Crystal; Space group; Theory; Result
Ti3HfCN3; P4/mmm; GFN1-xTB (tight binding); min. optical phonon freq. at Γ (imag. as negative) 125.7 1/cm
cubic TiCoNiAl; F-43m; PBEsol; net magnetization 0.04 μ_B/atom
monoclinic VPd; P2/m; HSE06; enthalpy of formation -0.23 eV/atom
tetragonal ordered Rb0.5Li0.5GaS2; I-4; r2SCAN; calculated energy band gap 2.95 eV